First-principles data

Within DFT-r2SCAN, 413 MAX phase Ti4AlN3 is found to have a 3p-projected local density of states at the Fermi level per eV per aluminum atom of 0.025, a 3d-projected local density of states at the Fermi level per eV per titanium atom of 0.27 and a 2p-projected local density of states at the Fermi level per eV per nitrogen atom of 0.018.